At the r2SCAN+D3(BJ) level, the Ga$_{\mathrm{Cd}}$ defect (next to 4 Te) in Cd$_4$STe$_3$ (Pmm2, No. 25) (1 of 16 replaced) (remark: doubtful) shows a substitution energy of 1.08 eV.
According to DFT (r2SCAN), the F$_{\mathrm{O}}$ defect (site 3 of 4) in PdCuP$_2$O$_7$ (C2, No. 5) (1 of 21 replaced) (remark: not the ground state; doubtful: it includes the strain energy of another functional's geometry) has a substitution energy of -0.30 eV.
According to BLYP, the Ni$_{\mathrm{In}}$ defect in rock-salt InP (Fm$\bar{3}$m, No. 225) (1 of 16 replaced) (remark: doubtful: it includes the strain energy of another functional's geometry) has a substitution energy of -0.16 eV.
At the optB88-vdW level, the In$_{\mathrm{Cd}}$ defect (site 2 of 2) in Be$_2$Cd$_2$Zn$_3$S$_7$ (Cm, No. 8) (1 of 6 replaced) (remark: doubtful: it includes the strain energy of another functional's geometry) shows a substitution energy of 1.24 eV.
At the DFT-PBEsol level, the Na$_{\mathrm{Ta}}$ defect in CuAl2-type Ta$_2$Ni (1 of 16 replaced) shows a substitution energy of 3.44 eV.
At the r2SCAN+rVV10 level, the Ge$_{\mathrm{Bi}}$ defect in BiAlO$_3$ (P4mm, No. 99) (1 of 8 replaced) shows a substitution energy of 1.49 eV.
According to PET-OMat-S (machine-learned potential), Hf substituting for Zr in YZrZn (Cmcm) (1 in 12) has a substitution energy of 0.10 eV.
According to OFR2, the Bi$_{\mathrm{Se}}$ defect (site 9 of 9) in Ta$_4$MoSSe$_9$ (Cm, No. 8) (1 of 27 replaced) (remark: doubtful: it includes the strain energy of another functional's geometry) has a substitution energy of 2.12 eV.
According to DFT (r2SCAN), the La$_{\mathrm{Sr}}$ defect (18-fold site) in Sr$_3$Ag$_9$In$_2$ (C2/m, No. 12) (1 of 6 replaced) has a substitution energy of 0.05 eV.
At the DFT (r2SCAN) level, the Ga$_{\mathrm{Al}}$ defect (next to 6 Al and 8 Ru) in Ru$_3$AuAl$_4$ (Pmmm, No. 47) (1 of 16 replaced) shows a substitution energy of 0.86 eV.
According to DFT-PBEsol, the Zn$_{\mathrm{Ge}}$ defect in Cu$_2$GeTe$_3$ (Cm, No. 8) (1 of 5 replaced) has a substitution energy of -0.69 eV.
At the DFT-PBEsol level, Pb substituting for Sb (6-fold site) in LaSb5O12 (R-3m) (1 in 10) shows a substitution energy of 4.04 eV.
At the SOGGA level, Mn substituting for Cr in CrWN2 (Cm) (1 in 8) (remark: doubtful: it includes the strain energy of another functional's geometry) shows a substitution energy of 0.24 eV.
According to DFT (LDA), Pb substituting for In (site 2 of 2) in Mg5In4Ga (P4/mmm) (1 in 16) (remark: doubtful: it includes the strain energy of another functional's geometry) has a substitution energy of -0.03 eV.
According to AM05, the S$_{\mathrm{Se}}$ defect (next to 3 Ba and 3 La) in BaLa$_2$Se$_3$ (P$\bar{3}$m1, No. 164) (1 of 12 replaced) (remark: doubtful: it includes the strain energy of another functional's geometry) has a substitution energy of -0.18 eV.
At the DFT (r2SCAN) level, the Tl$_{\mathrm{Ge}}$ defect in TiRuFeGe (F$\bar{4}$3m, No. 216) (1 of 8 replaced) shows a substitution energy of 2.90 eV.